the barium hafnium arsenide BaHfAs₂ [R3̄m] was studied in r2SCAN meta-GGA, where its frequency of the lowest Γ-point optical mode (negative values denote imaginary frequencies) equals 79.32 cm^-1.
LaAu2ZnAl2 [P-3m1] was studied in SevenNet-0 (machine-learned potential), where its frequency of the lowest Γ-point optical mode (negative values denote imaginary frequencies) equals 38.09 cm^-1.
TiSHI [R3m] was studied in r2SCAN+D3(BJ), where its frequency of the lowest Γ-point optical mode (negative values denote imaginary frequencies) equals 132.1 cm^-1.
Ca2PdZn3 [R-3m] was studied in GGA-PBEsol, where its frequency of the lowest Γ-point optical mode (negative values denote imaginary frequencies) equals 102.6 cm^-1, its phonon-induced electrical resistivity parallel to the basal plane at 300 K equals 13.93 μΩ cm, its c-axis resistivity due to electron-phonon scattering at 300 K equals 16.69 μΩ cm, its EPC constant λ equals 0.435 and its electron mean free path at 300 K equals 7.504 nm.
Within WC, intermetallic AuZn₅ [P6̄2m] (at 10 GPa) is found to have a frequency of the lowest Γ-point optical mode (negative values denote imaginary frequencies) of 120.9 cm^-1.
Within SevenNet-0 (machine-learned potential), intermetallic CaLaAuCu [Amm2] is found to have a frequency of the lowest Γ-point optical mode (negative values denote imaginary frequencies) of 66.36 cm^-1.
YZrSnC [P-6m2] was studied in GGA-PBEsol, where its frequency of the lowest Γ-point optical mode (negative values denote imaginary frequencies) equals 59.35 cm^-1, its phonon-induced electrical resistivity parallel to the basal plane at 300 K equals 15.05 μΩ cm, its c-axis resistivity due to electron-phonon scattering at 300 K equals 111.0 μΩ cm, its EPC constant λ equals 0.257 and its electron mean free path at 300 K equals 10.44 nm.
Within MACE-MPA-0 (machine-learned potential), CuSbAs2 [I-42d] is found to have a frequency of the lowest Γ-point optical mode (negative values denote imaginary frequencies) of 62.22 cm^-1.
the calcium technetium oxide CaTc₂O₈ [P3̄m1] was studied in rVV10, where its frequency of the lowest Γ-point optical mode (negative values denote imaginary frequencies) equals 62.17 cm^-1.
the calcium iron ruthenium germanide CaFeRuGe₂ [I4̄m2] was studied in HISS, where its frequency of the lowest Γ-point optical mode (negative values denote imaginary frequencies) equals 133.1 cm^-1.
the barium osmium bismuth oxide Ba₂OsBiO₆ [R3̄] (-0.75% uniaxial strain along [1-100]) was studied in MACE-MPA-0 (machine-learned potential) (remark: not the ground state; doubtful: the cells may differ in a second way, such as a distortion that only some of them made, so their differences needn't come from the stated change), where its frequency of the lowest Γ-point optical mode (negative values denote imaginary frequencies) equals 23.93 cm^-1.
the barium cobalt fluoride BaCo₂F₆ [P3̄1m] (+1.6% uniaxial strain along [11-20]) was studied in MACE-MPA-0 (machine-learned potential), where its frequency of the lowest Γ-point optical mode (negative values denote imaginary frequencies) equals 80.74 cm^-1.
Within HSE06 hybrid DFT, Zn₃TeN₄ [I4̄2m] is found to have a frequency of the lowest Γ-point optical mode (negative values denote imaginary frequencies) of 150.5 cm^-1.
Within GGA-PBEsol, Ti2CuGe [P4/mmm] is found to have a frequency of the lowest Γ-point optical mode (negative values denote imaginary frequencies) of 120.9 cm^-1.
Within AM05, the lead indium oxide Pb₂In₂O₅ [P4/mmm] is found to have a frequency of the lowest Γ-point optical mode (negative values denote imaginary frequencies) of -173.8 cm^-1.
intermetallic MnAu₅ [Cmmm] was studied in r2SCAN meta-GGA, where its frequency of the lowest Γ-point optical mode (negative values denote imaginary frequencies) equals 55.90 cm^-1.
Within SevenNet-0+D3(BJ) (machine-learned potential), Ba4BiAs3O10 [P1] is found to have a frequency of the lowest Γ-point optical mode (negative values denote imaginary frequencies) of 39.79 cm^-1.
VCoSi [P-62m] was studied in GGA-PBEsol, where its frequency of the lowest Γ-point optical mode (negative values denote imaginary frequencies) equals 101.8 cm^-1.
Within r2SCAN meta-GGA, the gallium vanadium oxide GaVO₄ [I4̄] is found to have a frequency of the lowest Γ-point optical mode (negative values denote imaginary frequencies) of 83.29 cm^-1, a direction-averaged optical dielectric constant of 2.787, a n_avg (long-wavelength limit, mean over directions) of 1.669 and a birefringence Δn (n_e − n_o) of 0.014.
ordered Cs₀.₅Li₀.₅H₂N [Pm] was studied in r2SCAN meta-GGA, where its frequency of the lowest Γ-point optical mode (negative values denote imaginary frequencies) equals -487.3 cm^-1, its direction-averaged optical dielectric constant equals 2.652 and its n_avg (long-wavelength limit, mean over directions) equals 1.628.
TaRh2 [Cmmm] (-1.6% biaxial strain in the (001) plane) was studied in GGA-PBEsol, where its frequency of the lowest Γ-point optical mode (negative values denote imaginary frequencies) equals 92.72 cm^-1.
intermetallic ScPd₂Ag [P4/mmm] (on the lattice of ScPd2Cu) was studied in GGA-PBEsol, where its frequency of the lowest Γ-point optical mode (negative values denote imaginary frequencies) equals 154.4 cm^-1, its phonon-induced electrical resistivity parallel to the basal plane at 300 K equals 10.22 μΩ cm, its c-axis resistivity due to electron-phonon scattering at 300 K equals 10.38 μΩ cm, its EPC constant λ equals 0.055 and its electron mean free path at 300 K equals 60.09 nm.
CrIr3 [Pm-3m] (-1.5% biaxial strain in the (110) plane) was studied in GGA-PBEsol, where its frequency of the lowest Γ-point optical mode (negative values denote imaginary frequencies) equals 122.3 cm^-1.
ordered YAl₀.₅In₀.₅Br₄ [P1̄] was studied in rVV10, where its frequency of the lowest Γ-point optical mode (negative values denote imaginary frequencies) equals 11.82 cm^-1.
intermetallic CaZrPd₂ [P4/mmm] was studied in HSE06 hybrid DFT, where its frequency of the lowest Γ-point optical mode (negative values denote imaginary frequencies) equals 89.24 cm^-1.
Within r2SCAN meta-GGA, Ca₄BiTe₂Br [I4/mmm] (at 1 GPa) is found to have a frequency of the lowest Γ-point optical mode (negative values denote imaginary frequencies) of 53.14 cm^-1.
intermetallic LaRu₂Al₂ [I4/mmm] was studied in GGA-PBEsol, where its frequency of the lowest Γ-point optical mode (negative values denote imaginary frequencies) equals 102.2 cm^-1.
Within GGA-PBEsol, Au5AgAl [P4/mmm] is found to have a frequency of the lowest Γ-point optical mode (negative values denote imaginary frequencies) of 58.71 cm^-1, a phonon-induced electrical resistivity parallel to the basal plane at 300 K of 6.735 μΩ cm, a c-axis resistivity due to electron-phonon scattering at 300 K of 7.630 μΩ cm, an EPC constant λ of 0.348 and an electron mean free path at 300 K of 15.17 nm.
Within r2SCAN meta-GGA, the sodium silver lithium antimonide NaAgLiSb [P6₃mc] (+0.5% biaxial strain in the (0001) plane) is found to have a frequency of the lowest Γ-point optical mode (negative values denote imaginary frequencies) of 30.22 cm^-1.
Within GGA-PBEsol, the chromium nitride Cr₃N₂ [R3̄m] (-1.6% uniaxial strain along [1-100]) is found to have a frequency of the lowest Γ-point optical mode (negative values denote imaginary frequencies) of 179.2 cm^-1.
La₂O₂Te [I4/mmm] was studied in GGA-PBEsol, where its frequency of the lowest Γ-point optical mode (negative values denote imaginary frequencies) equals 76.28 cm^-1, its average κ_L at 300 K equals 8.617 W/mK, its phonon thermal conductivity perpendicular to the c-axis at 300 K equals 10.64 W/mK, its c-axis κ_lat at 300 K equals 4.580 W/mK and its orientation-averaged phonon thermal conductivity at 300 K for isotopically pure material equals 8.873 W/mK.
Within HSE06 hybrid DFT, intermetallic Cu₇Ag [Fm3̄m] is found to have a frequency of the lowest Γ-point optical mode (negative values denote imaginary frequencies) of 86.02 cm^-1.